Simulation summary

cubic In (Im-3m, No. 229) by WC (remark: doubtful) -> density of states N(E) averaged over approximately E_F ± 0.4 eV 0.512 states/eV per atom
monoclinic Ti4CN (C2/m, No. 12), (100) surface plane, t_film = 4.5 Å by PBE -> density of states N(E) averaged over approximately E_F ± 0.2 eV 0.599 states/eV per atom
Pb4SnTe5 (R-3m), (11-20) surface, 4.5 Å film by PBEsol -> calculated lowest direct band-gap energy E_dir 0.955 eV [expt.: Pb0.8Sn0.2Te (alloy, Fm-3m): band gap 0.21 eV (300 K, p-type, electrolyte contact, near-surface region, capacitance-voltage extrapolation)]
AlN, N_Al^× defect in a sheet, in the nitrogen-rich limit, using a cell of 32 atoms by PBE -> formation energy E_f 6.7 eV